Simulation summary

Li4HgCdSn2S8 (space group P-42m) was studied in r2SCAN+rVV10, where its modulus of elasticity in shear equals 17 GPa and its Young's modulus E equals 45 GPa.
Within r2SCAN+DMFT on the frontier bands at 600 K, rhombohedral Bi<sub>25</sub>RuO<sub>40</sub> (space group R3) (bands: r2scan, kelvin: 600) is found to have an instantaneous local magnetic moment along one axis from DMFT on the frontier bands of 3 Bohr magnetons.